Simulation summary

Ag3GaP2O8 (space group C2/m) by DFT (LDA) → CBM effective mass 0.48 m_e
tetragonal ordered ZnS0.5Se0.25Te0.25 (space group I-4) by rSCAN → CBM effective mass 0.15 m_e
K2MgZnAs2 (space group P-4m2) by DFT-PBEsol → CBM effective mass 0.10 m_e
Rb2YScSe2S2 (space group P2/m) by DFT-PBEsol (remark: doubtful) → CBM effective mass 0.58 m_e
tetragonal PbSe4Sr4Te (space group I4/m) by DFT-r2SCAN (remark: doubtful) → CBM effective mass 0.18 m_e
triclinic Br5CdClRbY (space group P1) by DFT-r2SCAN → CBM effective mass 0.66 m_e
orthorhombic AsCaMgPSr (space group Cmc21) by DFT-r2SCAN → CBM effective mass 0.36 m_e
rhombohedral ordered In0.2Ga0.6Al0.2N (space group R3m) by DFT-r2SCAN → CBM effective mass 0.17 m_e
monoclinic Cd4SSe3Te2Zn2 (space group C2) by SCAN+rVV10 → CBM effective mass 0.09 m_e
orthorhombic ordered In0.2Al0.8As0.8Sb0.2 (space group Imm2) by DFT (LDA) → CBM effective mass 0.12 m_e
trigonal AsHMgSr (space group P3m1) by revTPSS (remark: doubtful) → CBM effective mass 0.32 m_e
rhombohedral ordered In0.2Ga0.6Al0.2P (space group R3m) by rev-vdW-DF2 → CBM effective mass 0.09 m_e
triclinic CdPb5S2Se4 (space group P1) by TASK (remark: doubtful) → CBM effective mass 0.32 m_e
Rb4K2Au4BrCl (space group Imm2) by DFT-PBEsol → CBM effective mass 0.33 m_e
trigonal Br6LiRbTe (space group P312) by DFT-HSE06 → CBM effective mass 1.60 m_e
triclinic GaPSSe3 (space group P1) by vdW-DF3-opt1 → CBM effective mass 0.64 m_e
rhombohedral Al6As5GaP2 (space group R3m) by DFT-r2SCAN → CBM effective mass 0.33 m_e
rhombohedral Bi2O6PdSr (space group R3) by DFT-PBEsol → CBM effective mass 1.13 m_e
trigonal HfS2Se4Sn2 (space group P3m1) by DFT (LDA) (remark: doubtful: the gap is so narrow that the bands may be inverted) → CBM effective mass 0.42 m_e
Al4As3Sb (space group Pmm2) by r²SCAN+rVV10 → CBM effective mass 0.26 m_e
cubic F6InNb (space group Fm-3m) by DFT-r2SCAN (remark: doubtful) → CBM effective mass 7.47 m_e
monoclinic ordered Mg2In0.5Ga0.5PN4 (space group Pm) by DFT-PBEsol → CBM effective mass 0.30 m_e
rhombohedral CsSbTe2 (space group R-3m) by DFT-r2SCAN → CBM effective mass 0.16 m_e
cubic H6NaRuY (space group F-43m) by revTPSS → CBM effective mass 0.70 m_e